Simulation summary

Task: estimate the MN12-SX result for brownmillerite Sr2In2O5 (Ima2).
Answer: calculated Eg 1.69 eV

Q: What does r2SCAN0 give for CrKRb2I6 (P-3m1, trigonal)?
A: The calculated Eg is 2.86 eV.